Calculated properties

ωB97X-D3(BJ) predicts that gaseous SiH2(OiPr) (name: dihydrido(isopropoxo)silicon) has a Hirshfeld partial charge on silicon of 0.27 e, a lowest Hirshfeld charge q(H) of any H atom bonded only to the central Si of -0.08 e, a maximum Hirshfeld charge among terminal H ligands on the Si center of -0.07 e, a net Hirshfeld charge on the OiPr ligand of -0.11 e, a Hirshfeld spin density on Si of 0.75 and a minimum spin population (Hirshfeld) of a terminal hydrogen atom bound to the central silicon of 0.06.
LAK with a full core hole on r2SCAN geometries gives an O atom (neighbours Zn at 1.94 Å (which has 4 O), In at 2.09 Å (5 O), In at 2.24 Å (6 O), Zn at 2.27 Å (4 O); 1.68 Å from the defect) at an O vacancy (charge +2; the missing O was bonded to 1 In and 3 Zn; nearest metals Zn at 1.9 Å, In at 2.1 Å, Zn at 2.2 Å, Zn at 3.1 Å and Zn at 3.2 Å) in a-InZnO (In:Zn = 1:1) (1 eV broadening, energy scale calibrated to ZnO's measured peak) (remark: such values missed their lab check; a learned potential made the glass) an onset energy of the oxygen K-edge NEXAFS spectrum at the 0.25 Mb level of 531.16 eV, an O K-edge absorption centroid position in the 528–548 eV window of 538.16 eV, an energy position of peak 1 of 4 in the O K-edge X-ray absorption near-edge structure of 533.9 eV, an O K-edge photoabsorption peak location (no. 2 of 4) of 536.1 eV, a position of the 3rd of 4 oxygen K-edge X-ray absorption peaks of 537.8 eV and a X-ray absorption peak energy E_p (O K edge, 4th of 4 peaks) of 541.8 eV.
r2SCAN+rVV10 gives Ce-doped antipolar orthorhombic Pbca Hf₀.₂₅Zr₀.₇₅O₂ with 3.12% of the cation sites occupied by Ce (stress-free, one quasi-random Zr24Hf7CeO64 cell) a mean q_B(Ce) of 2.41 e, a mean q_B(Zr) of 2.69 e, a mean q_B(Hf) of 2.73 e and a mean q_B(O) of -1.35 e.
hybrid DFT (HSE06) gives C on O's site next to C on O's site in bixbyite In2O3 in Ia-3 (in its lowest form at each charge) (remark: not checked against measurements) a lowest principal elastic dipole moment at charge +4 and E_F = E_v (positive sign: defect expands the lattice) of 22.6 eV, a middle eigenvalue of the elastic dipole tensor, charge state +4, E_F at the valence band maximum (positive for lattice expansion) of 23.7 eV and a most positive principal value of the elastic dipole tensor for charge state +4, Fermi level pinned at the VBM (positive for an expansive defect) of 27.1 eV.
ωB97M-V without VV10//ωB97X-D3(BJ) gives gaseous WI3 (name: tungsten triiodide) a net dipole moment of 0.00 D.
hybrid DFT (HSE06) predicts that an O vacancy with added N near the interface of amorphous HfO2 on amorphous InGaZn4O7 (0.6 Å into the amorphous InGaZn4O7 from interface 1) (remark: one site in one model) has a total spin moment in charge state 0 of 1 μ_B, a nearest-neighbor distance of the N atom, to Ga, charge state 0 of 1.9 Å, an IAO charge of the N atom, charge state 0 of -0.84 e and a largest Hirshfeld atomic magnetic moment, on N, in charge state 0 of 0.78 μ_B.
HSE06 on r2SCAN geometries predicts that a Zn atom (bonded to 4 O; 2.48 Å from the defect) at an O vacancy holding two H (charge +2; as one H on metal and a hydroxyl; the missing O was bonded to 2 Ga and 1 Zn; nearest metals Ga at 1.8 Å, Ga at 1.9 Å, Zn at 2.3 Å, Zn at 2.7 Å and Zn at 3.6 Å) in a-GaZnO (Ga:Zn = 1:2) (remark: such values missed their lab check; a learned potential made the glass; the sign means little, as η is near 1) has a ⁶⁷Zn quadrupole coupling C_Q (eQV_zz/h) of -20.2 MHz.
ωB97X-D3(BJ) predicts that gaseous TiCpF2⁺ (singlet, cation of: (cyclopentadienyl)difluorotitanium) has a shortest center-to-ligand Ti-C distance of 2.267 Å, a longest Ti(center)–C(ligand) distance of 2.315 Å, a Ti–F distance (center to ligand) of 1.734 Å, a Cp(centroid)–Ti–F of 122 degrees and an angle subtended at Ti by two F atoms of 117 degrees.